First-principles data

an O vacancy near the interface of HfO₂/SiO₂ on the Si(110) substrate (1.2 Å into the amorphous SiO2 from interface 1, the upper (110) face of Si against SiO2, at a site bonded to 2 Si) was studied in r²SCAN (remark: one site in one model; one charge is only metastable; the defect moves or rebonds away from this site; the same calculation in HSE06 missed its lab check), where its transition level above valence band of Si (+2/0) equals -0.69 eV and its transition level above valence band of Si (0/-1) equals 1.21 eV.

Within HSE06, Hf on Si's site near the interface of HfO2 on Si(001) (2.7 Å into the Si from interface 2, the lower (001) face of Si against HfO2, at a site bonded to 4 Si) (remark: one site in one model; one charge is only metastable; includes a wider rearrangement of the stack; not converged with the cell's size; its depth differs with its charge) is found to have a transition level above valence band of Si (+2/+1) of -0.21 eV, a transition level below conduction band of Si (+2/+1) of 1.33 eV, a transition level above valence band of amorphous HfO2 (+2/+1) of 2.63 eV and a transition level below conduction band of amorphous HfO2 (+2/+1) of 2.92 eV.

the H-decorated N vacancy close to the interface of Si₃N₄ on Si(001) (0.3 Å into the amorphous Si3N4 from interface 1) was studied in HISS (remark: one site in one model; a metastable level in HSE06; the defect moves or rebonds away from this site; includes a wider rearrangement of the stack; its depth differs with its charge; the same calculation in HSE06 missed its lab check), where its transition level above valence band of Si (+1/0) equals 0.96 eV.

a Si vacancy near the interface of a ZrO₂/SiO₂ stack on Si(001) (1.7 Å into the Si from interface 1, the upper (001) face of Si against SiO2, at a site bonded to 4 Si) was studied in TASK (remark: one site in one model; one charge is only metastable; a nearby site is lower; a lower state of another sort isn't counted; includes a wider rearrangement of the stack; not converged with the cell's size; the same calculation in HSE06 missed its lab check), where its transition level above valence band of Si (-1/-2) equals 1.10 eV.